Pd3Al7 (Im-3m) | r²SCAN | electric field gradient Vzz at Pd -5.08 ×10²¹ V/m² | η of the EFG at Pd 0.00 | Pd NQCC (absolute value) 81.1 MHz | highest Pd NQR frequency 24.3 MHz